Computed values

When the complex formed by Ge substituting for In and N substituting for O in bixbyite In<sub>2</sub>O<sub>3</sub> (space group Ia-3, cubic) (charge +1, spin 1/2, on the In site with 6 O at a mean 2.18 Å, about C1 symmetry, nucleus: In with 6 O at 2.12 to 2.29 Å, 4.06 Å from the atom with the most spin) is calculated with r²SCAN on HSE06 geometries (remark: this charge is never the stable one; the isotropic part lacks core polarization), the isotropic ¹¹⁵In hyperfine coupling a is -12.9 MHz and the axial ¹¹⁵In hyperfine coupling b (A∥ = a + 2b) is 0.19 MHz.
When the complex formed by Li substituting for Zn and N substituting for O in InGaZnO<sub>4</sub> (space group P2/m, monoclinic) (Ga and Zn ordered in rows, charge +3, spin 1/2, on the O site with 2 Ga and 2 Zn at a mean 1.99 Å, about C1 symmetry, nucleus: In with 6 O at 2.08 to 2.24 Å, 3.05 Å from the atom with the most spin) is calculated with PBEsol on HSE06 geometries (remark: the isotropic part lacks core polarization), the isotropic ¹¹⁵In hyperfine coupling a is 61.1 MHz and the axial ¹¹⁵In hyperfine coupling b (A∥ = a + 2b) is 4.66 MHz.